Task: estimate the hybrid DFT (HSE06) result for Cs2LiYF6 [Fm-3m].
Answer: formation energy -3.45 eV per atom

Q: What does DFT (r2SCAN) give for hexagonal Co3MnY2 [P6/mmm, No. 191]?
A: The formation energy is -0.01 eV per atom.

Task: estimate the DFT (PBE) result for B1 lithium hydride.
Answer: formation energy -0.42 eV per atom
Experiment gives it a formation enthalpy of -90.5 kJ/mol (rock-salt, 298 K).

Task: estimate the DFT (r2SCAN) result for monoclinic Li2SnO3 (lithium metastannate) [C2/c, No. 15].
Answer: formation energy -2.06 eV per atom